Simulation summary

Formula & Symmetry & Theory & Result \\
\hline
orthorhombic Y$_{7}$Pt$_{2}$Bi$_{2}$ & Imm2, #44 & r²SCAN & electrons per atom (filled shells, Y 4d) 2.0; band centre from the Fermi level (filled shells, Y 4d) -1.88 eV; electrons per atom (filled shells, Pt 5d) 8.9; band centre from the Fermi level (filled shells, Pt 5d) -3.52 eV; electrons per atom (filled shells, Bi 6s) 1.6; band centre from the Fermi level (filled shells, Bi 6s) -11.08 eV \\
trigonal La$_{3}$ZnGa$_{2}$ & P-3m1, #164 & r²SCAN & electrons per atom (filled shells, Ga 4s) 1.2; band centre from the Fermi level (filled shells, Ga 4s) -5.81 eV; electrons per atom (filled shells, Ga 4p) 2.1; band centre from the Fermi level (filled shells, Ga 4p) -1.30 eV \\
tetragonal Sc$_{4}$RuAg & P4/mmm, #123 & r²SCAN & electrons per atom (filled shells, Sc 3d) 1.8; band centre from the Fermi level (filled shells, Sc 3d) -1.24 eV; electrons per atom (filled shells, Ru 4d) 7.5; band centre from the Fermi level (filled shells, Ru 4d) -2.05 eV; electrons per atom (filled shells, Ag 4d) 9.7; band centre from the Fermi level (filled shells, Ag 4d) -5.32 eV \\
tetragonal LaAu$_{8}$Ga$_{4}$ & I4/mmm, #139 & r²SCAN & electrons per atom (filled shells, La 5d) 2.2; band centre from the Fermi level (filled shells, La 5d) -3.14 eV; electrons per atom (filled shells, La 4f) 0.2; band centre from the Fermi level (filled shells, La 4f) -2.77 eV; electrons per atom (filled shells, Au 5d) 9.6; band centre from the Fermi level (filled shells, Au 5d) -4.83 eV \\
rhombohedral CsNa$_{2}$Au$_{3}$Sb$_{2}$ & R-3m, #166 & r2SCAN+rVV10 & electrons per atom (filled shells, Sb 5p) 4.1; band centre from the valence band top (filled shells, Sb 5p) -2.28 eV \\
triclinic Sn$_{4}$O(PO$_{4}$)$_{2}$ & P-1, #2 & r²SCAN & electrons per atom (filled shells, O 2p) 5.0; band centre from the valence band top (filled shells, O 2p) -3.97 eV \\
monoclinic Ca$_{3}$Ag$_{4}$Al$_{2}$ & C2/m, #12 & r²SCAN & electrons per atom (filled shells, Ag 4d) 9.8; band centre from the Fermi level (filled shells, Ag 4d) -5.19 eV; electrons per atom (filled shells, Al 3p) 2.9; band centre from the Fermi level (filled shells, Al 3p) -2.09 eV \\
Cr5Rh6Ga & Immm & r²SCAN & electrons per atom (filled shells, Cr 3d) 4.9; band centre from the Fermi level (filled shells, Cr 3d) -1.97 eV; electrons per atom (filled shells, Rh 4d) 8.3; band centre from the Fermi level (filled shells, Rh 4d) -2.79 eV; electrons per atom (filled shells, Ga 4s) 1.2; band centre from the Fermi level (filled shells, Ga 4s) -7.12 eV \\